Calculated properties

Formula & Symmetry & Case & Theory & Remark & Result \\
\hline
amorphous In-Ga-Zn-O (In:Ga:Zn = 3:2:1) & - & O atom (bonded to 1 In and 2 Ga; 2.95 Å from the defect) at interstitial H (charge +1; as a hydroxyl; nearest metals Zn at 2.3 Å, Ga at 2.4 Å, In at 2.6 Å, Ga at 3.0 Å and In at 3.0 Å) & LAK on r²SCAN geometries & such values missed their lab check; a learned potential made the glass & C_Q(¹⁷O) 4.56 MHz \\
gaseous InMe(NH3) & - & name: ammine(methyl)indium & binary-encounter-Bethe (BEB) theory on Hartree-Fock orbitals with an ωB97M-V threshold & this method missed its lab check & maximum total ionisation cross section by electron impact 11.2 Å² \\
NiAl & #221 & vacancy-mediated ruthenium diffusion, begun from Ru on an Al site and an Al vacancy, lowest pair configuration with Ru relocated to an Ni site & DFT (r2SCAN) & - & Bader charge on Ru at the saddle point -0.70 e; local magnetic moment on Ru in the transition state 0.54 μB; relaxation volume at the saddle point 0.9 Å³; closest Ru-Ni contact in the saddle-point configuration 2.50 angstrom; closest Ru-Al contact in the saddle-point configuration 2.65 angstrom \\
an O vacancy near the interface of Al2O3 on In-terminated InP(001) & - & 0.1 Å into the amorphous Al2O3 from interface 1, the upper cation-terminated (001) face of InP against Al2O3, at a site bonded to 1 Al + 2 In, Fermi level at the VBM of InP, against O2 molecules & DFT (r2SCAN) & one site in one model; includes a wider rearrangement of the stack; a charge may be bound only by the small cell; not checked against measurements & defect formation energy E$_{f}$ for q = -1 6.01 eV \\
bond-breaking step that turns adsorbed CH$_{3}$C(CH$_{2}$)NH$_{2}$ into adsorbed CH$_{3}$C(CH)NH$_{2}$ plus hydrogen adatom on Co/Si-terminated CoSi$_{2}$(110) & - & - & rev-vdW-DF2 & not checked against measurements & energy change of the surface reaction, each species adsorbed on its own 0.14 eV \\
B1 MgO & - & palladium atom occupying a magnesium lattice site, total magnetic moment 2 μB for q = 0 and 1 μB for q = -1 & hybrid DFT (HSE06) & such barriers missed their lab check, and real ones can be far lower & Marcus-theory energy barrier to electron capture, initial charge 0 0.16 eV; classical thermal barrier for hole capture from the 1D configuration-coordinate model, starting charge state -1 1.90 eV; Marcus-theory energy barrier to hole capture, initial charge -1 1.54 eV \\
electron-impact fragmentation of SnF$_{4}$(OH$_{2}$) gas into the anion SnF$_{4}$⁻ and the cation H$_{2}$O⁺ & - & - & CCSD(T)//ωB97X-D3(BJ) & not checked against measurements & 0 K thermochemical threshold energy 10.90 eV \\
(110)-stacked superlattice of perovskite-structured BaTiO$_{3}$ and BaZrO$_{3}$ & - & 2/2 cation-layer stacking, stress-free & HSE06 on r²SCAN+rVV10 geometries & not checked against measurements & total energy relative to the perovskite end members (0.5 BaTiO$_{3}$ + 0.5 BaZrO$_{3}$) 14.0 meV per formula unit \\